| Formula | Symmetry | System | Functional | Remark | Result |
|---|---|---|---|---|---|
| gaseous PHF2 | - | name: difluorophosphine | ωB97M-V//ωB97X-D3(BJ) | - | ionisation energy (vertical) 10.91 eV |
| 4H-CSi | - | phosphorus–oxygen complex (PC–OC), 4H polytype, charge +1, on the C site with 4 Si at 1.89 Å, atom: P with 4 Si at 2.16 to 2.24 Å, part of the defect | r²SCAN | - | ground-state Bader charge of P -1.95 e |
| intermediate in the aqueous cleavage of the Si-O bond of Si(OH)2-O in the ring Si(OH)2O(Si(OH)2O) (a cluster model of strained SiO2) by acid hydrolysis with H3O⁺ | - | 3 further explicit waters, etchant at 1 mol/L, associative path; at this point: adduct | ωB97M-V/SMD//B3LYP-D4 | - | Wiberg bond order between the central Si and the leaving O 0.59; q_IAO(central Si) 1.89 e; net atomic charge of the leaving O from IAO population analysis -1.01 e |
| aqueous B(OH)F-OSi(OH)₃ + H2O reaction (B-O cleavage, borosilicate glass cluster model) | - | associative mechanism, in pure water, 3 extra water molecules treated explicitly | LC-ωPBE-D3(BJ)/SMD//B3LYP-D4 | this method missed its lab check; in ωB97M-V/SMD it lies below a neighboring minimum, so is no barrier from that side | Gibbs energy ΔG of transition state 2 (transfer of hydrogen) relative to the infinitely separated reactants at 25 °C 0.9 kJ mol⁻¹; Gibbs free energy of TS3 (H transfer) relative to the separated reactants at 25 °C 14.0 kJ mol⁻¹ |
| reaction Mo(N(CH3)2)2(NH2)* → Mo(HN(CH3)2)(N(CH3)2)(NH)* on Mo/N-terminated β-Mo2N(001) | - | - | optB88-vdW//rev-vdW-DF2 | the same calculation in rev-vdW-DF2 missed its lab check | forward barrier Ea,fwd, referenced to the adsorbed reactant 1.17 eV |
| clean W(110) | - | reaction Mo(NtBu)2(NMe2)2 → Mo(NtBu)(NMe2)2* + NtBu* (Mo(NtBu)2(NMe2)2 = bis(tert-butylimido)bis(dimethylamido)molybdenum) at a full inhibitor layer of acetic acid (bound by AcOH → C2H3O2* + ½ H2; 7.4 per nm²), less one molecule per cell,, at a gas pressure of 10 Pa, in a 1.48 nm² simulation cell | transition-state theory on optB88-vdW//r2SCAN+rVV10 | not checked against measurements; a surface atom is drawn up, over an unknown barrier; from a constrained structure, not a true saddle; the inhibitors move aside, over an unknown barrier; with estimated vibrations | log10[k(250 °C)/s⁻¹] for the adsorbed precursor state reacting -70.7 |
| InGaZnO₄ in a low-density amorphous state at 4.75 g/cm³ | - | Ga atom (neighbours O at 1.79, 1.83 and 1.85 Å; nearest metal Ga at 2.90 Å; 1.86 Å from the defect) at an O vacancy (charge +1; the missing O was bonded to 2 Ga and 1 Zn; nearest metals Ga at 1.7 Å, Ga at 1.9 Å, Zn at 2.3 Å, Ga at 3.6 Å and In at 3.8 Å) | HSE06 on r2SCAN geometries | not checked against measurements; a learned potential made the glass; this method's Ga and In couplings were 30 to 70% too small in two measured radicals; the isotropic part lacks core polarization; this form is never the stable one in HSE06 | ⁶⁹Ga isotropic hyperfine coupling constant 639 MHz; smallest-magnitude principal component of the ⁶⁹Ga HFC tensor 596 MHz; principal ⁶⁹Ga hyperfine coupling constant of intermediate magnitude 598 MHz; largest-magnitude principal value of the ⁶⁹Ga hyperfine tensor 723 MHz |
| loss of one H atom from adsorbed CH₂NC(CH₃)NC to the Ir(111) surface, leaving CHNC(CH₃)NC* and H* | - | - | r2SCAN+rVV10//rev-vdW-DF2 | the same calculation in rev-vdW-DF2 missed its lab check | forward barrier Ea,fwd, referenced to the adsorbed reactant 0.44 eV |
| OH-terminated a-Al₂O₃ with 5.4 HF/nm² adsorbed (rearranged structure) | - | 1.11 nm² slab cell | r2SCAN+rVV10 | a rebuilt layer, which a real surface needn't reach; from a provisional projection; one patch of a glass that a learned potential made | ⟨ICOHP⟩ of F–Al bonds, added F bound to 1 Al -6.33 eV; ⟨ICOBI⟩(F–Al), added F, CN_Al = 1 0.47 |
| SiO₂/Si₀.₇₅Ge₀.₂₅(001) system with the in-plane lattice parameter fixed to that of Si | - | O atom (bonded to 1 H at 0.97 Å and 2 Si at 1.73 to 1.89 Å; bonded to the added H; 0.9 Å into the amorphous SiO2 from the interface) at interstitial H (charge +1; 1.4 Å into the amorphous SiO2 from the interface) in a stack | HSE06 ΔSCF | atoms' shifts narrowly missed their lab check; one small model of the interface; the alloy is an ordered stand-in | O 1s chemical shift from the average binding energy in the bulk-like region of the amorphous SiO₂ in the absence of the defect 2.42 eV |
| beta-N₄Si₃ | - | arsenic-on-silicon substitution (AsSi), spin-polarized, total moment 1 μB at charge state -2 and 0 μB at charge state -3 | DD-r2SCAN | it has rearranged away from the named sites; one charge is never the lowest (negative U) | mass-weighted lattice relaxation ΔQ between the -2 and -3 charge states 2.72 amu^½ Å; largest shift in atomic position between the relaxed -2 and -3 charge states 0.26 Å |
| Cl segregant at the N-terminated Rh(111)/TiN(111) coincidence interface | - | one impurity atom per 1.00 nm², near-coincidence match of 16:13 surface cells, in-plane rotation 13.9°, misfit accommodated by straining TiN -0.4% and -0.4% | r²SCAN | not checked against measurements; an idealized interface, with no sites tried inside the TiN; the host has moments that may be an artifact | E_seg^FS, solute from a bulk substitutional site in Rh to the Rh fracture surface (negative = binding) -5.00 eV |
| wurtzite ZnO | P63mc | Ga on Zn's site next to a vacancy of Zn, charge +1, spin 1, about Cs symmetry, nucleus: Zn with 4 O at 1.93 to 2.01 Å, 2.01 Å from the atom with the most spin, mean of 2 alike | HSE | - | ⁶⁷Zn quadrupolar coupling constant CQ 17.6 MHz; EFG asymmetry parameter η 0.08; N↑ − N↓ in the atom's Voronoi cell 0.007 electrons; l = 0 projected spin population in the atom's PAW sphere -0.004 electrons; spin-up minus spin-down p occupation in the atom's PAW sphere -0.006 electrons; d-orbital spin population in the atom's PAW sphere 0.018 electrons |
| aqueous reaction in which water, with the aid of HF, breaks the Si-Br bond on post-halogen-etch silicon (modeled as the cluster Si(SiH₃)₃-Br) | - | 3 extra explicit H2O, [etchant] = 1 M, associative pathway | r2SCAN-D4/SMD//B3LYP-D4 | this method missed its lab check; rough, as its top isn't a saddle | activation free energy at 25 °C (largest rise from the reactants or any earlier minimum, on or off the pathway) 46.1 kJ mol⁻¹; log10 of the Eyring rate constant per bond (s⁻¹) at 25 °C and 1 M etchant 4.7 |
| SiHCl on the silicon-terminated PtSi(011) surface, Miller index referred to axes b < a < c | - | - | optB88-vdW//rev-vdW-DF2 | the same calculation in rev-vdW-DF2 missed its lab check | reaction energy to form it from the gases SiH₄, HCl and H₂ -1.42 eV |
| Pca2_1 HfO₂ with 12.5 cat.% Al filling consecutive cation layers one by one along the a axis and compensating V_O on 3.12% of O sites | - | zero stress, Hf₂₈Al₄O₆₂ supercell, single domain, axis 1 ∥ long axis, axis 3 ∥ P (fluorite reference) | GGA-PBEsol | not checked against measurements | clamped-film piezoelectric coefficient d33,f along c -6.68 pm/V |